DFT results

DFT (LDA) predicts that N substituting for C in Ti2CO2 (space group I-4m2) (1 in 5) (remark: doubtful: it includes the strain energy of another functional's geometry) has a ΔE_sub of -3.5 eV.